First-principles data

Within r²SCAN on r²SCAN+rVV10 geometries, a surface Ga atom (bonded to 3 N, and to C of the adsorbate; 0.1 Å above the adsorbate-free surface's top heavy atom; one of 2 alike) beside reacted GaMe3 (split into CH3Ga (on Ga and N) and 2 × CH3 (on Ga)) on clean GaN(10-10) slab (1.01 nm⁻² coverage) (remark: other products may be lower) is found to have a Ga Bader charge (ground state) of 1.50 e and a net Bader charge of the core-ionized gallium atom, core-hole charge included of 1.79 e.
Within r²SCAN, a complex of a Li interstitial defect and substitutional C on the O site (Li_i–C_O) in β-Ga2O3 (-1 charge state, on the oxygen site with 4 gallium neighbors between 1.87 and 2.07 Å) is found to have a Ga QTAIM charge (single atom, 1.8 Å from the defect centre, lower-valued of 2 site types there) of 1.62 e, a Bader charge on a single Ga atom at 1.8 Å from the defect centre, the higher of 2 distinct values there of 1.77 e, a ⟨q_Bader⟩ over 2 O atoms at 2.2 Å from the defect centre of -1.34 e, a net atomic charge from Bader analysis for one O atom 2.3 Å from the center of the defect of -1.35 e, a ⟨q_Bader⟩ over 2 Ga atoms at 2.8 Å from the defect centre of 1.79 e and a ⟨q_Bader⟩ over 2 O atoms at 3.1 Å from the defect centre of -1.32 e.
Within r²SCAN on r²SCAN+rVV10 geometries, a surface Ga atom (bonded to 4 O, and to O of the adsorbate; 1.1 Å below the adsorbate-free surface's top heavy atom) beside the adsorbed product of the step O-MoF5* + H2O → O-MoF4(OH)* + HF (earlier: MoF6 binds at O-H and loses F as HF) on a-InGaZnO4 with OH coverage of 6.9 nm⁻² (0.86 nm⁻² coverage) (remark: one small patch, and a learned potential made the glass; the surface is metastable, as it has a lower form; the product may have lower forms) is found to have a Ga Bader charge (ground state) of 1.95 e and a net Bader charge of the core-ionized gallium atom, core-hole charge included of 2.36 e.